DFT results

formula & space group & method & result \\
\hline
V$_{2}$SrBa$_{2}$O$_{8}$ & R$\bar{3}$m & r2SCAN + spin-orbit coupling & valence spin splitting 0.00 meV; valence spin splitting coefficient α 0.00 eV Å; conduction spin splitting 0.00 meV; conduction spin splitting coefficient α 0.00 eV Å \\
C$_{13}$H$_{8}$CuN$_{7}$S & P2$_{1}$/m & r2SCAN + spin-orbit coupling & valence spin splitting 0.00 meV; valence spin splitting coefficient α 0.00 eV Å; conduction spin splitting 0.00 meV; conduction spin splitting coefficient α 0.00 eV Å \\
K3Ga3As4 & Pnna & r2SCAN + spin-orbit coupling & valence spin splitting 0.00 meV; valence spin splitting coefficient α 0.00 eV Å; conduction spin splitting 0.00 meV; conduction spin splitting coefficient α 0.00 eV Å \\
SrBa$_{2}$As$_{2}$ & P2$_{1}$/c & r2SCAN + spin-orbit coupling & valence spin splitting 0.00 meV; valence spin splitting coefficient α 0.00 eV Å; conduction spin splitting 0.00 meV; conduction spin splitting coefficient α 0.00 eV Å \\
CuKBr$_{2}$ & Cmcm & r2SCAN + spin-orbit coupling & valence spin splitting 0.00 meV; valence spin splitting coefficient α 0.00 eV Å; conduction spin splitting 0.00 meV; conduction spin splitting coefficient α 0.00 eV Å \\
ScLi$_{4}$F$_{7}$ & F$\bar{4}$3m & r2SCAN + spin-orbit coupling & valence spin splitting 0.00 meV; conduction spin splitting 0.00 meV \\
Sn$_{3}$Rb$_{2}$Cl$_{8}$ & C2/m & r2SCAN + spin-orbit coupling & valence spin splitting 0.00 meV; valence spin splitting coefficient α 0.00 eV Å; conduction spin splitting 0.00 meV; conduction spin splitting coefficient α 0.00 eV Å \\
BiBaS$_{3}$ & P2$_{1}$2$_{1}$2$_{1}$ & r2SCAN + spin-orbit coupling & valence spin splitting 9 meV; conduction spin splitting 44 meV \\
Nb$_{3}$SeCl$_{7}$ & P3m1 & r2SCAN + spin-orbit coupling & valence spin splitting 0.00 meV; conduction spin splitting 0.00 meV \\
tetragonal lutetium pyrogermanate & - & r2SCAN + spin-orbit coupling & valence spin splitting 3 meV; conduction spin splitting 0.00 meV \\
C$_{14}$H$_{10}$O$_{10}$ & P$\bar{1}$ & r2SCAN + spin-orbit coupling & valence spin splitting 0.00 meV; valence spin splitting coefficient α 0.00 eV Å; conduction spin splitting 0.00 meV; conduction spin splitting coefficient α 0.00 eV Å \\
ReRb$_{2}$Cs$_{3}$O$_{6}$ & C2/m & r2SCAN + spin-orbit coupling & valence spin splitting 0.00 meV; valence spin splitting coefficient α 0.00 eV Å; conduction spin splitting 0.00 meV; conduction spin splitting coefficient α 0.00 eV Å \\